Calculated properties

When a Ga atom (bonded to 4 O at 1.81 to 1.90 Å) (the higher in coupling of 2 such) in In-Ga-Zn oxide (amorphous, 3:1:1 metal atomic ratio) (defect-free, quenched sample 6) is calculated with r2SCAN meta-GGA (remark: such values missed their lab check; a learned potential made the glass), the gallium-71 quadrupolar coupling C_Q is 16.8 MHz and the asymmetry parameter of the nuclear quadrupole interaction is 0.69.
When a Ga atom (bonded to 4 O; 2.85 Å from the defect) at interstitial H (charge -1; as a hydroxyl; nearest metals Ga at 2.4 Å, Ga at 2.5 Å, Ga at 2.5 Å, Ga at 2.7 Å and Ga at 2.8 Å) in a-InGaO (In:Ga = 1:5) is calculated with HSE06 on r2SCAN geometries (remark: such values missed their lab check; a learned potential made the glass; metals trap two of the electrons, and in HSE06 such forms are almost never as stable as charge +1), the gallium-71 quadrupolar coupling C_Q is 13.1 MHz.
When a Ga atom (bonded to 4 O; 3.73 Å from the defect) at interstitial H (charge -1; as a hydroxyl; nearest metals Ga at 2.4 Å, Ga at 2.4 Å, Ga at 2.9 Å, Ga at 3.3 Å and Ga at 3.4 Å) in amorphous Ga2O3 (a-Ga2O3) is calculated with LAK on r2SCAN geometries (remark: such values missed their lab check; a learned potential made the glass; metals trap two of the electrons; includes a lasting rearrangement of the glass), the gallium-71 quadrupolar coupling C_Q is -8.2 MHz.
When a Ga atom (bonded to 5 O; 3.54 Å from the defect) at interstitial H (charge +1; as a hydroxyl; nearest metals Ga at 2.4 Å, Zn at 2.4 Å, Ga at 2.7 Å, Ga at 2.7 Å and Zn at 2.9 Å) in amorphous Ga-Zn oxide (Ga:Zn = 1:1) is calculated with r2SCAN meta-GGA (remark: such values missed their lab check; a learned potential made the glass; includes a lasting rearrangement of the glass), the gallium-71 quadrupolar coupling C_Q is 24.4 MHz and the asymmetry parameter of the nuclear quadrupole interaction is 0.24.
When a Ga atom (bonded to 4 O; 3.81 Å from the defect) at an O vacancy holding one H (charge +1; as H on metal; the missing O was bonded to 2 Ga and 1 Zn; nearest metals Ga at 2.1 Å, Zn at 2.4 Å, Ga at 2.5 Å, Ga at 2.6 Å and Zn at 3.2 Å) in a-GaZnO (Ga:Zn = 2:1) is calculated with r2SCAN meta-GGA (remark: such values missed their lab check; a learned potential made the glass), the gallium-71 quadrupolar coupling C_Q is 28.3 MHz and the asymmetry parameter of the nuclear quadrupole interaction is 0.63.
When a Ga atom (bonded to 4 O; 3.71 Å from the defect) at an O vacancy holding one H (charge -1; as H on metal; the missing O was bonded to 3 Ga; nearest metals Ga at 1.6 Å, Ga at 2.1 Å, Ga at 2.9 Å, In at 3.1 Å and In at 3.4 Å) in amorphous In-Ga oxide (In:Ga = 1:2) is calculated with HSE06 on r2SCAN geometries (remark: such values missed their lab check; a learned potential made the glass; metals trap two of the electrons, and in HSE06 such forms are almost never as stable as charge +1; includes a lasting rearrangement of the glass), the gallium-71 quadrupolar coupling C_Q is -15.6 MHz.
We ran HSE06 on r2SCAN geometries on a Ga atom (bonded to 5 O; 3.72 Å from the defect) at interstitial H (charge -1; as a hydroxyl; nearest metals Zn at 2.5 Å, In at 2.6 Å, In at 2.7 Å, In at 2.7 Å and In at 2.7 Å) in amorphous InGaZnO4 (cooled at 3 K/ps) (remark: such values missed their lab check; a learned potential made the glass; metals trap two of the electrons, and in HSE06 such forms are almost never as stable as charge +1; includes a lasting rearrangement of the glass) and found that its gallium-71 quadrupolar coupling C_Q is 23.4 MHz.
When a Ga atom (bonded to 4 O; 3.41 Å from the defect) at an O vacancy holding two H (charge 0; as two H on metals; the missing O was bonded to 2 In, 1 Ga and 1 Zn; nearest metals Zn at 2.1 Å, In at 2.2 Å, Ga at 2.3 Å, In at 2.4 Å and In at 3.3 Å) in In-Ga-Zn oxide (amorphous, 1:2:1 metal atomic ratio) is calculated with HSE06 on r2SCAN geometries (remark: such values missed their lab check; a learned potential made the glass), the gallium-71 quadrupolar coupling C_Q is 15.2 MHz.
We ran r2SCAN meta-GGA on a Ga atom (bonded to 4 O at 1.82 to 1.86 Å) (the lower in coupling of 2 such) in amorphous In-Ga-Zn oxide (In:Ga:Zn = 1:4:1) (defect-free, quenched sample 7) (remark: such values missed their lab check; a learned potential made the glass) and found that its gallium-71 quadrupolar coupling C_Q is 4.5 MHz and its asymmetry parameter of the nuclear quadrupole interaction is 0.85.
When a Ga atom (bonded to 4 O; 3.33 Å from the defect) at interstitial H (charge +1; as a hydroxyl; nearest metals In at 2.5 Å, In at 2.5 Å, In at 2.6 Å, In at 3.1 Å and Ga at 3.3 Å) in In-Ga-Zn oxide (amorphous, 3:2:1 metal atomic ratio) is calculated with HSE06 on r2SCAN geometries (remark: such values missed their lab check; a learned potential made the glass), the gallium-71 quadrupolar coupling C_Q is 23.7 MHz.
We ran LAK on r2SCAN geometries on a Ga atom (bonded to 4 O; 2.93 Å from the defect) at an O vacancy holding two H (charge +2; as one H on metal and a hydroxyl; the missing O was bonded to 3 Ga; nearest metals Ga at 1.9 Å, Ga at 2.0 Å, Ga at 2.1 Å, Zn at 3.0 Å and Ga at 3.1 Å) in a-GaZnO (Ga:Zn = 5:1) (remark: such values missed their lab check; a learned potential made the glass) and found that its gallium-71 quadrupolar coupling C_Q is 23.0 MHz.
When a Ga atom (bonded to 4 O; 3.32 Å from the defect) at an O vacancy holding one H (charge +1; as H on metal; the missing O was bonded to 2 In and 2 Ga; nearest metals In at 1.9 Å, Ga at 2.0 Å, In at 2.1 Å, Ga at 2.9 Å and Ga at 3.6 Å) in a-InGaO (In:Ga = 2:1) is calculated with LAK on r2SCAN geometries (remark: such values missed their lab check; a learned potential made the glass; includes a lasting rearrangement of the glass), the gallium-71 quadrupolar coupling C_Q is 19.6 MHz.
We ran HSE06 on r2SCAN geometries on a Ga atom (bonded to 5 O at 1.85 to 2.05 Å) in amorphous In-Ga-Zn oxide (In:Ga:Zn = 1:3:6) (defect-free, quenched sample 5) (remark: such values missed their lab check; a learned potential made the glass) and found that its gallium-71 quadrupolar coupling C_Q is -10.8 MHz.
We ran HSE06 on r2SCAN geometries on a Ga atom (bonded to 4 O; 3.85 Å from the defect) at interstitial H (charge +1; as a hydroxyl; nearest metals Zn at 2.5 Å, Zn at 2.6 Å, Zn at 2.6 Å, Zn at 2.7 Å and Zn at 2.7 Å) in a-GaZnO (Ga:Zn = 1:5) (remark: such values missed their lab check; a learned potential made the glass; includes a lasting rearrangement of the glass; the sign means little, as η is near 1) and found that its gallium-71 quadrupolar coupling C_Q is 8.8 MHz.
We ran LAK on r2SCAN geometries on a Ga atom (bonded to 4 O; to 5 O without the defect; 3.89 Å from the defect) at an O vacancy holding two H (charge 0; as two H on metals; the missing O was bonded to 2 In and 2 Ga; nearest metals Ga at 2.2 Å, In at 2.3 Å, In at 2.4 Å, Ga at 2.5 Å and In at 3.4 Å) in In-Ga-Zn oxide (amorphous, 2:3:1 metal atomic ratio) (remark: such values missed their lab check; a learned potential made the glass) and found that its gallium-71 quadrupolar coupling C_Q is 27.5 MHz.
When a Ga atom (neighbours O at 1.82, 1.87, 1.93 and 2.33 Å; H at 1.55 Å; nearest metal Ga at 3.01 Å; 1.55 Å from the defect) at interstitial H (charge -1; as H on metal; nearest metals Ga at 1.5 Å, Ga at 1.7 Å, Ga at 2.9 Å, In at 3.0 Å and In at 3.3 Å) in a-InGaO (In:Ga = 1:1) is calculated with r2SCAN meta-GGA (remark: such values missed their lab check; a learned potential made the glass; usually not the lowest form at this charge; the sign means little, as η is near 1), the gallium-71 quadrupolar coupling C_Q is -19.0 MHz and the asymmetry parameter of the nuclear quadrupole interaction is 0.91.